Calculated properties

* adsorbate-free Rh(111), surface Rh atom (bonded to 9 Rh, and to C of the adsorbate; 0.1 Å above the adsorbate-free surface's top heavy atom) beside intact adsorbed Ru(EtCp)2, θ = 1.01 nm⁻²: PBEsol ΔSCF on r2SCAN+rVV10 geometries (remark: its lab check passed, but had no case like this; partly dissociated, with a bond stretched by over 18%) core-level Rh 3d5/2 binding energy (from the Fermi level, calibrated to one measured line) 307.01 eV, core-level Rh 3d5/2 binding-energy shift (relative to the substrate's own line) -0.20 eV